Calculated properties

hexagonal GaN, (As(N)–Fe(Ga)) defect complex, charge +1, spin 2, about C3v symmetry, nucleus: Ga with 3 N at 1.92 to 1.93 Å and 1 As at 2.32 Å, 3.83 Å from the atom with the most spin, mean of 3 alike
functional: r2SCAN on HSE06 geometries
remark: may be spin-contaminated
e²qQ/h for ⁶⁹Ga: 20.4 MHz
Voronoi spin population of the atom: 0.011 electrons

monoclinic Ga2O3, (Al(Ga)–Ti(Ga)) defect complex, charge 0, spin 1/2, on the Ga site with 6 O at a mean 2.00 Å and the Ga site with 6 O at a mean 2.00 Å, about C1 symmetry, nucleus: Ga with 4 O at 1.82 to 1.86 Å, 3.33 Å from the atom with the most spin
functional: r2SCAN on HSE06 geometries
e²qQ/h for ⁶⁹Ga: 14.8 MHz
Voronoi spin population of the atom: 0.003 electrons